Simulation summary

Crystal  Space group  Case  Theory  Remark  Result
BaAl2Te4  P4/nbm  -  r²SCAN+rVV10  -  rms displacement along one axis at 298 K (Ba) 0.131 Å; rms displacement along one axis at 298 K (Al) 0.117 Å; rms displacement along one axis at 298 K (Te) 0.118 Å
La3Ga4Cl  I4/mcm  holes  r²SCAN + spin-orbit coupling  The undoped crystal's own electrons and holes change the coefficient by 10 μV/K or more up to 10²¹ per cm³ at 300 K, up to 10²¹ at 600 K and up to 10²¹ at 900 K, and the second set's often at heavier doping and lower temperature too. Those values, of which some even have their sign reversed, hang on the overlap, and on giving electrons and holes the same relaxation time. r2SCAN can close a real gap. HSE06 gives these bands no gap  highest power factor over relaxation time (900 K) 0.10 ×10¹⁰ W/(m K² s)
Cd4Al6MoO16  No. 217  -  r²SCAN  has imaginary modes  static dielectric constant 6.6
Sr2PtTiO6  No. 14  300 K  r²SCAN  -  frequency below which heat is carried (50%) 72 cm-1; frequency below which heat is carried (90%) 244 cm-1